Computed values

TiSiC2 (Pmn21) was studied in PET-OMAD-S (machine-learned potential), where its lowest ω$_{opt}$(Γ) (< 0 if imaginary) equals 169.5 cm^-1.
LiO2Cl (Cmcm) was studied in rVV10, where its lowest ω$_{opt}$(Γ) (< 0 if imaginary) equals 52.31 cm^-1.
Within PET-OMAD-S (machine-learned potential), CuAlGe (F-43m) is found to have a lowest ω$_{opt}$(Γ) (< 0 if imaginary) of 107.5 cm^-1.
ordered Ba$_{0.75}$Ca$_{0.25}$Se (P4/mmm) (-1.5% uniaxial strain along [110]) was studied in DFT (r2SCAN), where its lowest ω$_{opt}$(Γ) (< 0 if imaginary) equals 38.14 cm^-1, its average ε$_∞$ equals 4.872 and its directionally averaged long-wavelength refractive index equals 2.207.
Within DFT-PBEsol, Al2 In1 P2 Sb1 (Cm) (+2.4% uniaxial strain along [100]) is found to have a lowest ω$_{opt}$(Γ) (< 0 if imaginary) of 65.93 cm^-1, an average κ$_L$ at room temperature of 18.07 W/m-K and an average lattice thermal conductivity of the isotopically pure crystal at room temperature of 18.18 W/m-K.
Within DFT (r2SCAN), Cd1 S7 Zn6 (R3m) (+3.6% shear strain between [11-20] and [0001]) is found to have a lowest ω$_{opt}$(Γ) (< 0 if imaginary) of 30.44 cm^-1.
Within PET-OMAD-S (machine-learned potential), molybdenum triselenide (P2$_1$/c) is found to have a lowest ω$_{opt}$(Γ) (< 0 if imaginary) of 14.54 cm^-1.
Ni1 Sn1 (Cmcm) was studied in SevenNet-l3i5 (machine-learned potential), where its lowest ω$_{opt}$(Γ) (< 0 if imaginary) equals 92.15 cm^-1.
As1 S1 Si1 (P$\bar{1}$) (+1.2% uniaxial strain along [100]) was studied in PET-MAD-S 1.6+D3(BJ) (machine-learned potential), where its lowest ω$_{opt}$(Γ) (< 0 if imaginary) equals 101.7 cm^-1.
Within HSE06+D3, Br2 Cl1 Si1 (C2/m) (at 0.5 GPa) is found to have a lowest ω$_{opt}$(Γ) (< 0 if imaginary) of 19.32 cm^-1.
C2 Cl1 N1 O1 (P$\bar{1}$) (at 6 GPa) was studied in vdW-DF-cx, where its lowest ω$_{opt}$(Γ) (< 0 if imaginary) equals 113.2 cm^-1.
MgHg2Zn3S6 (P3m1) (at 2 GPa) was studied in DFT-PBEsol, where its lowest ω$_{opt}$(Γ) (< 0 if imaginary) equals 19.22 cm^-1.
Ag1 B1 Cd2 O4 (I$\bar{4}$2m) (on the lattice of AgZn2BO4) was studied in DFT-PBEsol, where its lowest ω$_{opt}$(Γ) (< 0 if imaginary) equals -115.3 cm^-1.
MgYScHfO6 (R3) (-2.4% biaxial strain in the (0001) plane) was studied in DFT (r2SCAN), where its lowest ω$_{opt}$(Γ) (< 0 if imaginary) equals 149.4 cm^-1, its average ε$_∞$ equals 3.980, its directionally averaged long-wavelength refractive index equals 1.995 and its birefringence Δn (n$_e$ − n$_o$) equals -0.021.
Within DFT (r2SCAN), Ir1 Te2 Tl1 (P$\bar{3}$m1) is found to have a lowest ω$_{opt}$(Γ) (< 0 if imaginary) of 33.27 cm^-1.
Within DFT (r2SCAN), Ga1 In2 Lu2 N5 (R$\bar{3}$m) is found to have a lowest ω$_{opt}$(Γ) (< 0 if imaginary) of 55.00 cm^-1, an average ε$_∞$ of 8.267 and a directionally averaged long-wavelength refractive index of 2.875.